First-principles data

Task: estimate the r²SCAN+rVV10 result for a free-standing ZrO₂ slab (parent phase: polar orthorhombic Pca21, orientation: (101), cation layers: 6) (polar axis: c, cell area: 37 Å², adsorbed H₂O: 3 per face, H⁺ moved from positive to negative face: 1) (remark: not checked against measurements).
Answer: mean metal–OH distance for OH bonded to 3 metal atoms at the positive polar face 2.27 angstrom and average Bader charge q_B of OH bridging 3 cations on the positively polarised face -0.68 e

Task: estimate the r²SCAN+rVV10 result for a free-standing Hf₀.₅Zr₀.₅O₂ slab (parent phase: polar orthorhombic Pca21, orientation: (110), cation layers: 8) (P_s along c, interleaved Hf and Zr atomic layers, double-sided H₂O adsorption, 2 per side per 37 Å² cell) (remark: not checked against measurements; sensitive to the arrangement of H).
Answer: average cation–OH bond length for OH coordinated to 3 cations on the higher-vacuum-level face 2.27 angstrom and average Bader charge of OH bonded to 3 cations on the surface with the higher vacuum level -0.70 e